DFT results

In on Al's site near the interface of Al2O3 on As-terminated In0.5Ga0.5As(001), in amorphous Al<sub>2</sub>O<sub>3</sub>, 5.1 Å from interface 1, where the upper (001) face of In<sub>0.5</sub>Ga<sub>0.5</sub>As, terminated by As, meets Al<sub>2</sub>O<sub>3</sub>, with 5 bonds to O by HISS (remark: one site in one model; a metastable level in HSE06; includes a wider rearrangement of the stack; not converged with the cell's size; the same calculation in HSE06 missed its lab check) → thermodynamic charge transition level ε(-1/-2) referenced to the In<sub>0.5</sub>Ga<sub>0.5</sub>As valence band maximum 0.51 eV